1. Ba2CaAlGaP4 (Cm): DFT-HSE06 crystal density 3.950 g/cm^3, mean nearest-neighbour distance 2.609 Å, cell parameter a 15.66 Å, b 4.024 Å, c 7.595 Å, conventional unit cell angle β 109.9 °
2. tetragonal Ti4IrRh (P4/mmm), (101) slab, film thickness 5.8 Å: HSEsol+SOC mean density of states in a window of roughly ±0.2 eV centred on EF 0.653 states/eV per atom
3. tetragonal Ba4Ca5 (I4/mmm): HSE12 mean density of states in a window of roughly ±0.4 eV centred on EF 1.093 states/eV per atom
4. orthorhombic Ti2MoAl3 (Cmmm), (100) slab, film thickness 8.1 Å: DFT-r2SCAN work function 4.19 eV
5. orthorhombic YbPdZn (Pnma), (001) slab, film thickness 11.7 Å: DFT-PBEsol work function 2.92 eV
6. kappa-Co3AlC (Pm-3m): DFT (LDA) mean density of states in a window of roughly ±0.4 eV centred on EF 0.722 states/eV per atom
7. orthorhombic IrAlO4 (Cmmm): MACE-MPA-0 (machine-learned potential) G_VRH 61.96 GPa, Young's modulus E in the Hill approximation 166.1 GPa, VRH Poisson's ratio 0.340, longitudinal wave speed cL in a polycrystal 5.760 km/s, transverse wave speed cT in a polycrystalline solid 2.834 km/s, Debye temperature from elastic constants 437.4 K
8. orthorhombic CdNiF4 (Cmmm), (010) slab, film thickness 10.4 Å: DFT-PBEsol surface energy 0.47 J/m^2
9. tetragonal Sr2Au4InGa3 (P-4m2): DFT-PBEsol mean density of states in a window of roughly ±0.4 eV centred on EF 0.441 states/eV per atom
10. monoclinic CaYAgS3 (P21/m), (010) slab, film thickness 7.8 Å: DFT-r2SCAN IP 5.44 eV
11. tetragonal Mo8Ru (I4/mmm), (110) slab, film thickness 19.8 Å: r²SCAN+SOC mean density of states in a window of roughly ±0.2 eV centred on EF 0.933 states/eV per atom
12. tetragonal LaInO (P4/nmm), neutral hydrogen interstitial, pure-element reservoirs, 24-atom supercell: DFT-HSE06 (remark: doubtful: it includes the strain energy of another functional's geometry) ΔEf -0.05 eV
13. rhombohedral ordered In0.5Ga0.5F3 (R-3), (11-20) slab, film thickness 7.8 Å: HISS IP 12.20 eV
14. cubic ordered NbW0.5Mo0.5 (F-43m), (110) slab, film thickness 4.5 Å: MGGAC (remark: doubtful) mean density of states in a window of roughly ±0.2 eV centred on EF 0.858 states/eV per atom
15. Ti3Mo3Ge2Si (P-62m), (10-10) surface, 6.0 Å film: DFT-HSE06 work function 4.11 eV
16. monoclinic La5Ir2O12 (C2/m), neutral missing lanthanum atom (site 3 of 3), pure-element reservoirs, 38-atom supercell: SevenNet-0 (machine-learned potential) ΔEf 9.73 eV
17. orthorhombic ordered ZnS0.25Te0.75 (Amm2), neutral antisite tellurium on the zinc sublattice (next to 1 S and 3 Te), pure-element reservoirs, 32-atom supercell: PET-OMat-S+D3(BJ) (machine-learned potential) ΔEf 2.40 eV
18. orthorhombic FeMn3Co2Pt4 (Amm2): DFT-r2SCAN (remark: not the ground state) mean density of states in a window of roughly ±0.4 eV centred on EF 0.587 states/eV per atom, spin polarisation of the electronic states near the Fermi level -34.38 %, largest atomic spin magnetic moment 4.113 μ_B, alloy formation enthalpy from the Amm2 parent compounds FeCo5Pt4 and FeMn5Pt4 -71.12 meV/atom
19. Ag9In2Ga (P4/mmm), neutral In vacancy, 24-atom cell: DFT-r2SCAN mean density of states in a window of roughly ±0.4 eV centred on EF 0.302 states/eV per atom
20. trigonal TiPtSe3Te (P3m1), neutral missing selenium atom (site 1 of 3), pure-element reservoirs, 24-atom supercell: r²SCAN+D3(BJ) ΔEf 2.72 eV
21. rhombohedral BaHf4S8 (R-3m), substitutional chlorine on the sulfur site (site 2 of 2), 1-in-16 replacement: DFT-HSE06 mean density of states in a window of roughly ±0.4 eV centred on EF 0.301 states/eV per atom
22. monoclinic Sc4BiAs2 (P21/m), substitutional tin on the bismuth site, 1-in-4 replacement: DFT-PBEsol substitution energy 0.17 eV
23. Ga7P3As4 (R3m), neutral As-on-Ga antisite (site 1 of 7), 42-atom cell, from the pure elements: DFT (LDA) (remark: doubtful: it includes the strain energy of another functional's geometry) ΔEf 2.13 eV
24. orthorhombic Pb2Sn4TeSSe4 (Cmmm): DFT-PBEsol volume 27.6 Å3/atom
25. tetragonal VW (P4/nmm), (100) slab, film thickness 9.2 Å: DFT-r2SCAN mean nearest-neighbour distance 2.559 Å, distance between the top and bottom atomic planes of the slab 7.473 Å, shortest interatomic distance d_min 2.470 Å
26. orthorhombic NaLiTe (Pnma), (010) slab, film thickness 6.8 Å: DFT-HSE06 calculated lowest direct band-gap energy E_dir 2.800 eV
27. double perovskite Ca2CoTeO6, substitutional indium on the calcium site, 1-in-8 replacement: DFT-PBEsol substitution energy 4.31 eV
28. hexagonal NbW3S4Se4 (P-6m2): GFN1-xTB (tight binding) (remark: doubtful: it relaxed to a cell whose proportions differ from the given one's by over 8%) mean density of states in a window of roughly ±0.4 eV centred on EF 0.380 states/eV per atom
29. KNaAl2Si2 (P4mm), neutral Al vacancy, 48-atom cell: HSE03 (remark: doubtful) total magnetization of the cell 1 μ_B
30. tetragonal magnesium aluminium oxide (MgAl2O4) (I41/amd), substitutional cadmium on the magnesium site, 1-in-4 replacement: DFT-PBEsol calculated largest spacing between adjacent energy levels near the Fermi level 4.122 eV, calculated electronic gap between occupied and empty levels 4.122 eV
31. hexagonal HfTaPd6 (P63/mmc), neutral missing tantalum atom, simulation box of 48 atoms: HSE12 mean density of states in a window of roughly ±0.4 eV centred on EF 0.165 states/eV per atom
32. orthorhombic Ga5NPAs3 (Imm2), (100) slab, film thickness 7.6 Å: optPBE-vdW calculated lowest direct band-gap energy E_dir 0.214 eV